When C2H12Br4HgN2O (P21/m) is calculated with r2SCAN+rVV10, the number of electrons in occupied 2p states per N atom is 3.9, the VBM-referenced center of mass of the occupied N 2p partial DOS is -8.00 eV, the number of electrons in occupied 1s states per H atom is 0.5, the VBM-referenced center of mass of the occupied H 1s partial DOS is -6.69 eV, the number of electrons in occupied 5d states per Hg atom is 10 and the VBM-referenced center of mass of the occupied Hg 5d partial DOS is -5.31 eV. We ran r²SCAN on Hf2RhIr (Pmmn, orthorhombic) and found that its DOS at the Fermi level is 0.66 per eV per atom. We ran r²SCAN on YNi5Al (Pnma, orthorhombic) and found that its magnetization M is 0.00 Bohr magnetons per atom. When Ca3Be2TiSi2As6O20 (P-3c1, trigonal) is calculated with r²SCAN, the hole effective mass in the ab plane is 7.0 mₑ and the c-axis hole effective mass is 0.85 mₑ. We ran r2SCAN+U on BaFe(CO3)2 (P-1, triclinic) and found that its magnetization M is 0.00 Bohr magnetons per atom. When KNiAu3(CN)6 (P312, trigonal) is calculated with r²SCAN, the conduction-band density-of-states effective mass is 0.34 mₑ, the effective density of states in the conduction band at 300 K is 4.9e+18 cm^-3, the separation between the lowest conduction band and the next one of the same spin is 0.51 eV, the energy separation to the opposite-spin conduction band minimum is 0.04 eV, the valence-band hole effective mass is 1.3 mₑ and the m*_DOS,h is 1.3 mₑ. When C15H10N2S (P-1) is calculated with r2SCAN+rVV10, the number of electrons in occupied 2p states per C atom is 2.8, the VBM-referenced center of mass of the occupied C 2p partial DOS is -5.39 eV, the number of electrons in occupied 1s states per H atom is 0.7, the VBM-referenced center of mass of the occupied H 1s partial DOS is -6.57 eV, the number of electrons in occupied 2p states per N atom is 3.6 and the VBM-referenced center of mass of the occupied N 2p partial DOS is -5.18 eV. We ran r2SCAN+rVV10 on K2Ce2US6 (C2/m, monoclinic) and found that its conduction-band density-of-states effective mass is 14 mₑ, its effective density of states in the conduction band at 300 K is 1.3e+21 cm^-3, its separation between the lowest conduction band and the next one of the same spin is 0.21 eV, its m*_DOS,h is 24 mₑ, its effective density of states in the valence band at 300 K is 3e+21 cm^-3 and its energy separation to the next valence band of the same spin is 0.02 eV.